{"formula": "MoSTe3W", "sg": "P3m1", "case": "neutral vacancy on the molybdenum sublattice (V_Mo), 24-atom cell", "xc": "DFT (PBE)", "remark": "doubtful", "net magnetic moment of the simulation cell (spin only) [μ_B]": 0.000}
{"formula": "GeMgO4Zn", "sg": "Imma", "case": "neutral vacancy on the magnesium sublattice (V_Mg), 28-atom cell", "xc": "LAK", "net magnetic moment of the simulation cell (spin only) [μ_B]": 2, "largest local magnetic moment (spin contribution) [μ_B]": 0.372}
{"formula": "H4N2SeZn", "sg": "P2_1", "case": "neutral nitrogen on the selenium site (N_Se), 32-atom cell", "xc": "optB88-vdW", "net magnetic moment of the simulation cell (spin only) [μ_B]": 1, "largest local magnetic moment (spin contribution) [μ_B]": 0.819}
{"formula": "Ga4SSeTe2", "sg": "P3m1", "case": "antimony replacing sulfur (Sb_S), 1 in 4", "xc": "DFT (PBEsol)", "remark": "doubtful", "net magnetic moment of the simulation cell (spin only) [μ_B]": 0.000, "largest local magnetic moment (spin contribution) [μ_B]": 0.000}